Q: What does r2SCAN meta-GGA give for Zr2ZnAl in I4/mmm?
A: The density of states N(E) averaged over approximately EF ± 0.2 eV is 0.723 states/eV per atom, the average band velocity magnitude at EF is 3.975 10⁵ m/s, the free-carrier plasma energy averaged over all directions is 4.083 eV, the ħω_p,ab is 4.683 eV, the (ρλ)_avg over directions is 12.26 10⁻¹⁶ Ω m² and the ρλ figure of merit for basal-plane transport is 9.573 10⁻¹⁶ Ω m².

Task: estimate the r2SCAN meta-GGA result for WPtAg in P4/nmm (+2.4% biaxial strain in the (001) plane, other dimensions held).
Answer: density of states N(E) averaged over approximately EF ± 0.2 eV 0.411 states/eV per atom, elastic strain energy 27.06 meV atom⁻¹ and average in-plane stress (σxx + σyy)/2 (tensile > 0) 10.42 GPa

Q: What does r2SCAN meta-GGA give for C3 Ti2 W2 in I4/mmm, No. 139?
A: The density of states N(E) averaged over approximately EF ± 0.2 eV is 0.484 states/eV per atom.

Task: estimate the r2SCAN+rVV10 result for Co1 Ni1 Sn4 in P4/mmm, No. 123.
Answer: density of states N(E) averaged over approximately EF ± 0.2 eV 0.311 states/eV per atom

Task: estimate the HSE06 hybrid DFT result for Cd3 Ge1 N1 in Pm-3m, No. 221 (in the Mg3GeN lattice).
Answer: density of states N(E) averaged over approximately EF ± 0.2 eV 0.271 states/eV per atom

Q: What does rev-vdW-DF2 give for Ca1 Ge1 Rh3 Sn1 in P-6m2, No. 187 (remark: doubtful)?
A: The density of states N(E) averaged over approximately EF ± 0.2 eV is 0.408 states/eV per atom.

Q: What does MS2 give for Ga1 Ta3 in Pm-3n, No. 223?
A: The density of states N(E) averaged over approximately EF ± 0.2 eV is 1.339 states/eV per atom.

Task: estimate the vdW-DF result for Mo1 S2 in R-3m, No. 166 (in the HfS2 lattice).
Answer: density of states N(E) averaged over approximately EF ± 0.2 eV 0.992 states/eV per atom, average band velocity magnitude at EF 1.703 10⁵ m/s, spin polarization ratio near the Fermi energy -9.29 % and maximum spin magnetic moment on a single atom 0.139 μB